Calculated properties

Q: What does rSCAN give for NbTaAsSb (Imm2, #44) (at 7.5 GPa)?
A: The DOS within ~0.2 eV of EF is 0.195 states/eV per atom.

Task: estimate the PET-OMat-S+D3(BJ) (machine-learned potential) result for Na3HI2 (P4/mmm, #123).
Answer: cell volume per atom 30.7 Å³/atom

Q: What does r2SCAN meta-GGA give for Au7Pd (Fm-3m, #225)?
A: The bulk modulus K is 157 GPa.

Task: estimate the PET-OMat-S (machine-learned potential) result for Co3Zr3Ge2Si (P-62m, #189).
Answer: formation energy from the elements -0.71 eV atom⁻¹